Simulation summary

corundum-type V2O3 by r²SCAN => electronic DOS in a window of about ±0.4 eV centered on the Fermi energy 0.478 states/eV per atom, spin polarisation in the vicinity of the Fermi level 99.09 %, highest spin moment of any atom 1.659 μ_B; vs expt.: ordered moment 1.2 μB (for V)
Ti2SiAs3 [P-4m2, No. 115] by mBEEF => electronic DOS in a window of about ±0.4 eV centered on the Fermi energy 0.324 states/eV per atom